{"compound": "CaNb2Ru3", "space_group": "P4/mmm", "system": "Mn substituting for Ru (14-fold site), 1 in 12", "method": "HSE12s", "DOS near E_F (about ±0.4 eV) [states/eV per atom]": 0.241}
{"compound": "tetragonal AlPt₃", "space_group": "P4/mbm, no. 127", "method": "HSE", "DOS near E_F (about ±0.4 eV) [states/eV per atom]": 0.408}
{"compound": "RuZr₅", "space_group": "P4/mmm, no. 123", "system": "point defect Ti_{Zr} (site 3 of 3), 1 in 20", "method": "optB86b-vdW", "DOS near E_F (about ±0.4 eV) [states/eV per atom]": 1.178}
{"compound": "ScLa₃Sr₃Se₈", "space_group": "R3̄m, no. 166", "system": "neutral point defect Va_{Se} (6-fold site), 30-atom cell", "method": "WC", "DOS near E_F (about ±0.4 eV) [states/eV per atom]": 0.424}
{"compound": "InCuSc", "space_group": "P6₃/mmc, no. 194", "method": "LDA", "DOS near E_F (about ±0.4 eV) [states/eV per atom]": 0.723}
{"compound": "In₅Co", "space_group": "I4/mcm, no. 140", "method": "GGA-PBEsol", "DOS near E_F (about ±0.4 eV) [states/eV per atom]": 0.556}
{"compound": "Hf₂Ti₃C₂N₃", "space_group": "R3̄m, no. 166", "system": "neutral point defect Hᵢ, 40-atom cell", "method": "HSE12s", "DOS near E_F (about ±0.4 eV) [states/eV per atom]": 0.252}
{"compound": "PtPd3", "space_group": "P-6m2", "system": "Au substituting for Pt, 11.1% Au", "method": "r²SCAN", "DOS near E_F (about ±0.4 eV) [states/eV per atom]": 1.659}
{"compound": "ScIr2In", "space_group": "P4/mmm", "system": "Au substituting for Ir, 1 in 16", "method": "r²SCAN+SOC", "DOS near E_F (about ±0.4 eV) [states/eV per atom]": 0.272}
{"compound": "Hf₂S₂SeTe", "space_group": "P1, no. 1", "system": "point defect N_{S} (site 2 of 4), 1 in 8", "method": "HSE06+D3(BJ)", "DOS near E_F (about ±0.4 eV) [states/eV per atom]": 0.155}
{"compound": "SnInZr", "space_group": "Cmcm, no. 63", "method": "r²SCAN+SOC", "DOS near E_F (about ±0.4 eV) [states/eV per atom]": 0.459}
{"compound": "L12 Pt₃Mn", "system": "point defect Nb_{Mn}, 1 in 8", "method": "GGA-PBEsol", "remark": "doubtful", "DOS near E_F (about ±0.4 eV) [states/eV per atom]": 0.732}
{"compound": "TiHfS₂Se₂", "space_group": "P3m1, no. 156", "system": "point defect As_{S} (site 2 of 4), 1 in 12", "method": "rVV10", "DOS near E_F (about ±0.4 eV) [states/eV per atom]": 0.331}
{"compound": "VHf₃S₈", "space_group": "P2/m, no. 10", "system": "neutral point defect Va_{S} (site 3 of 4), 24-atom cell", "method": "r²SCAN", "DOS near E_F (about ±0.4 eV) [states/eV per atom]": 0.353, "spin polarization near the Fermi level [%]": 49.41, "total spin magnetic moment of the cell [μ_B]": 1.442, "largest local magnetic moment (spin contribution) [μ_B]": 1.383}
{"compound": "Nb5Si3", "space_group": "Fmmm", "system": "Hf substituting for Nb (4-fold site), 1 in 20", "method": "r²SCAN", "DOS near E_F (about ±0.4 eV) [states/eV per atom]": 0.357}
{"compound": "Sc₂LaMg₉", "space_group": "C2/m, no. 12", "method": "r²SCAN", "DOS near E_F (about ±0.4 eV) [states/eV per atom]": 0.831}
{"compound": "OsOBr2", "space_group": "Immm", "method": "TM", "DOS near E_F (about ±0.4 eV) [states/eV per atom]": 0.273}
{"compound": "TaNb14Mo", "space_group": "P4/mmm", "system": "neutral Nb vacancy (site 3 of 5), 32-atom cell", "method": "r²SCAN", "DOS near E_F (about ±0.4 eV) [states/eV per atom]": 1.196}
{"compound": "Sn₃Ag₇Pd₅Sb", "space_group": "Pm, no. 6", "method": "GGA-PBEsol", "DOS near E_F (about ±0.4 eV) [states/eV per atom]": 0.381}
{"compound": "AlIr₂Mn₂Ti₂Ge", "space_group": "P4̄m2, no. 115", "system": "neutral point defect Va_{Ti} (site 2 of 2), 32-atom cell", "method": "r²SCAN", "DOS near E_F (about ±0.4 eV) [states/eV per atom]": 0.300, "spin polarization near the Fermi level [%]": 64.68, "total spin magnetic moment of the cell [μ_B]": 16, "largest local magnetic moment (spin contribution) [μ_B]": 3.857}
{"compound": "Y₄SbAsSe₂", "space_group": "P2/m, no. 10", "system": "point defect Sn_{Sb}, 1 in 4", "method": "r²SCAN+SOC", "DOS near E_F (about ±0.4 eV) [states/eV per atom]": 0.330}
{"compound": "ZnAgYLa", "space_group": "F4̄3m, no. 216", "system": "point defect Ni_{Ag}, 1 in 8", "method": "BEEF-vdW", "DOS near E_F (about ±0.4 eV) [states/eV per atom]": 1.028}
{"compound": "ordered ScSe₀.₂S₀.₈", "space_group": "R3̄m, no. 166", "system": "point defect Te_{Se}, 1 in 4", "method": "LDA", "DOS near E_F (about ±0.4 eV) [states/eV per atom]": 0.558}
{"compound": "CuYMg₁₁", "space_group": "C2/m, no. 12", "system": "neutral point defect Cu_{Mg} (next to 1 Cu, 12 Mg and 1 Y), 52-atom cell", "method": "MS-PBEl", "DOS near E_F (about ±0.4 eV) [states/eV per atom]": 0.486}
{"compound": "Sc3AsS2", "space_group": "P-3m1", "system": "Sb substituting for As, 1 in 4", "method": "r²SCAN", "DOS near E_F (about ±0.4 eV) [states/eV per atom]": 0.442}
{"compound": "CaCuO2", "space_group": "P4/mmm", "system": "Ge substituting for Cu, 1 in 8", "method": "HSE", "DOS near E_F (about ±0.4 eV) [states/eV per atom]": 0.103}
{"compound": "Mo₄W₃Ta₄", "space_group": "C2/m, no. 12", "system": "neutral point defect Va_{W} (next to 3 Mo, 3 Ta and 2 W), 44-atom cell", "method": "r²SCAN", "DOS near E_F (about ±0.4 eV) [states/eV per atom]": 0.605}
{"compound": "Y2Pt", "space_group": "Pnma", "system": "(001) surface, 17.4 Å film", "method": "HSE", "DOS near E_F (about ±0.4 eV) [states/eV per atom]": 0.766}
{"compound": "ordered Ni₃Si₃.₅Ge₀.₅", "space_group": "Pm, no. 6", "method": "LDA", "DOS near E_F (about ±0.4 eV) [states/eV per atom]": 0.323}
{"compound": "In₄PtIrSc₂", "space_group": "Amm2, no. 38", "system": "neutral point defect Va_{Sc} (next to 2 Pt), 24-atom cell", "method": "vdW-DF-cx", "DOS near E_F (about ±0.4 eV) [states/eV per atom]": 0.488}
{"compound": "GaPtDy", "space_group": "Pnma, no. 62", "method": "HSE", "DOS near E_F (about ±0.4 eV) [states/eV per atom]": 0.421, "spin polarization near the Fermi level [%]": 7.02, "largest local magnetic moment (spin contribution) [μ_B]": 5.049}
{"compound": "VNb₃Ta₄", "space_group": "P4/mmm, no. 123", "system": "point defect Mo_{Nb} (14-fold site), 1 in 12", "method": "r²SCAN", "DOS near E_F (about ±0.4 eV) [states/eV per atom]": 1.345}